DFT results

| formula | method | result |
|---|---|---|
| Si hopping along O-Si⁴⁺-O at a Si(001)/SiO2 interface, model A (around 7: Si-O-Si 131° and 134°) | PET-MAD (a learned potential) | formation energy (reference: atom in c-Si) 4.91 eV; E_final − E_initial for the jump -1.47 eV |
| Si⁴⁺–O–Si⁴⁺ diffusion path of antimony across site 1 (Si–O–Si = 119°) in a-SiO2 structure A | PET-MAD (a learned potential) | formation energy (reference: atom in c-Si) 3.46 eV; E_final − E_initial for the jump -0.161 eV |
| As hopping along O-Hf(for Si⁴⁺)-S(for O) at a Si(110)/SiO2 interface, model E (around 25: Si-O-Si 157° and 138°) at -5.0% strain | PET-MAD (a learned potential) | formation energy (reference: atom in c-Si) 3.53 eV; E_final − E_initial for the jump -1.50 eV |
| P hopping along Si⁰-Si²⁺-O at a Si(111)/SiO2 interface, model A (entry 60: Si-Si 2.39 Å, Si-O-Si 147°) at -3.1% strain | HSE06 | formation energy (reference: atom in c-Si) 1.07 eV; E_final − E_initial for the jump 1.90 eV; migration barrier 1.90 eV |